Calculated properties

An O atom (bonded to 1 In, 2 Ga and 1 Zn at 1.91 to 2.31 Å) in amorphous In-Ga-Zn oxide (In:Ga:Zn = 1:1:4) (defect-free, quenched sample 2) was studied in HSE06 on r²SCAN geometries (remark: such values missed their lab check; a learned potential made the glass), where its ¹⁷O quadrupole coupling constant (C_Q) equals -2.78 MHz.
Within r²SCAN, an O atom (bonded to 2 Ga and 1 Zn at 1.85 to 1.93 Å) in amorphous InGaZnO4 of low density (4.75 g/cm³) (defect-free, quenched sample 1) (remark: such values missed their lab check; a learned potential made the glass) is found to have a ¹⁷O quadrupole coupling constant (C_Q) of 4.50 MHz and an electric field gradient asymmetry parameter of 0.53.
An O atom (bonded to 3 Ga at 1.83 to 1.96 Å) in amorphous In-Ga-Zn oxide (In:Ga:Zn = 1:4:1) (defect-free, quenched sample 2) was studied in r²SCAN (remark: such values missed their lab check; a learned potential made the glass), where its ¹⁷O quadrupole coupling constant (C_Q) equals 5.17 MHz and its electric field gradient asymmetry parameter equals 0.66.
Within ωB97X-D3(BJ), the gas-phase protolysis Ru(C2H5)Cp(CO)2 + HI → Ru(C2H5)I(CO)2 + CpH is found to have a ΔrS(298 K, 1 bar) of 38.8 J/(mol K) and a ZPE contribution to the enthalpy of reaction of 7.4 kJ/mol.
Within RPBE on rescaled PBEsol geometries, a free-standing 0.64 nm thick (10-10) film of cobalt (No. 194) (6 atomic layers, both faces Co-terminated and cut 0.71 Å above the next layer, 300 K, current along [1-210]) (remark: not checked against measurements) is found to have a G_ball/W of 10.1 G₀/nm, a G_ballistic/A of 1.20 ×10¹⁵ S/m², a ratio of ballistic conductance per cross-sectional area to that of the bulk of 1.12, a (σ/τ)/(σ/τ)_bulk at equal constant τ of 1.21 and a G↑/(G↑ + G↓) in the ballistic limit (↑ = majority spin) of 46 %.
the gas-phase dissociative ionization e⁻ + Ta(NtBu)H2 → TaH2 + NtBu⁺ (rearranged) + 2 e⁻ was studied in ωB97M-V//ωB97X-D3(BJ) (remark: not checked against measurements; unsure, as CCSD(T) disagrees; a ground state's spin is unsure), where its thermodynamic threshold energy at 0 K equals 12.31 eV.
Within r²SCAN-D4//PBE0-D3(BJ), the gas-phase reaction SiH2Cl2 → SiH2Cl + Cl is found to have a bond dissociation energy at 298 K (as an enthalpy) of 450.1 kJ/mol.
diffusion of the interstitial O in bulk CsCl-type IrAl was studied in PBEsol (remark: not checked against measurements), where its migration energy (Em) equals 0.29 eV.
Ca₃Zr₂O₇ in the Ruddlesden-Popper structure ((001) film at +2% biaxial strain, space group Cmc21) was studied in DD-PBE0 on r²SCAN+rVV10 geometries (remark: not checked against measurements), where its calculated band gap equals 6.10 eV.
Within B2GP-PLYP-D3(BJ)//ωB97X-D3(BJ), gaseous AlH2(NHtBu) (name: (tert-butylamido)dihydridoaluminium) (remark: not checked against measurements) is found to have an ionization energy (adiabatic) of 8.35 eV.
Within detailed balance with unit sticking on r²SCAN+rVV10//rev-vdW-DF2, the CH₃C(CH₃)NH adsorbate on Mo(110) (remark: the same calculation in rev-vdW-DF2 missed its lab check on binding energies) is found to have a log10 of the desorption rate constant in s⁻¹ at 200 °C of -5.9, a log10 of the desorption rate constant in s⁻¹ at 300 °C of -1.7 and a log10 of the desorption rate constant in s⁻¹ at 400 °C of 1.2.
Tungsten at an interstitial site in wurtzite gallium nitride (No. 186) (charge +3, spin 1/2, about Cs symmetry, nucleus: W with 5 N at 1.97 to 2.49 Å and 1 Ga at 2.40 Å, part of the defect and with the most spin) was studied in DD-PBE0 on HSE06 geometries, where its local spin population from Voronoi analysis equals 0.826 electrons.
A Ru atom (bonded to 6 C, and to 2 Al and 2 Ru of the surface) of intact adsorbed (2,4-dimethylpentadienyl)(ethylcyclopentadienyl)ruthenium on clean (110)-oriented RuAl surface (coverage 1.00 per nm²) was studied in RPBE ΔSCF on r²SCAN+rVV10 geometries (remark: its lab check passed, but had no case like this; partly dissociated, with a bond stretched by over 18%; less sure for a transition metal in a compound), where its Ru 3d5/2 BE shift from the substrate signal equals 0.86 eV.
Nitrogen incorporated on the silicon sublattice in zinc-blende SiGe (an ordered alloy, charge +1, atom: Si with 4 Ge at 2.39 to 2.45 Å, 3.8 Å from the defect) was studied in PBEsol ΔSCF on r²SCAN geometries (remark: such values missed their lab check; one k-point can split like atoms by about 0.3 eV; the frozen core may make Si's shifts 10 to 20% too large), where its Si 2p binding energy shift with respect to the pristine bulk equals 0.26 eV.
Within r²SCAN+rVV10//rev-vdW-DF2, Rh(111) with an adlayer of Br atoms (1.01 nm² cell) (remark: the slab's lower magnetic state isn't used) is found to have an average formation energy per adsorbed species at 1.0 per square nanometre, relative to Br₂ in the gas phase of -2.47 eV, an average formation energy per adsorbed species at 3.0 per square nanometre, relative to Br₂ in the gas phase of -2.46 eV, an average formation energy per adsorbed species at 4.0 per square nanometre, relative to Br₂ in the gas phase of -2.45 eV, an average formation energy per adsorbed species at 5.0 per square nanometre, relative to Br₂ in the gas phase of -2.37 eV, an average formation energy per adsorbed species at 6.0 per square nanometre, relative to Br₂ in the gas phase of -2.28 eV and an average formation energy per adsorbed species at 7.0 per square nanometre, relative to Br₂ in the gas phase of -2.19 eV.
Interstitial palladium (Pdᵢ) diffusion in titanium nitride (No. 225) was studied in optB86b-vdW on r²SCAN geometries (remark: not checked against measurements), where its Em (3D) equals 0.50 eV and its dissolution energy of Pd at the rate-limiting saddle point (reference: bulk palladium) equals 10.60 eV.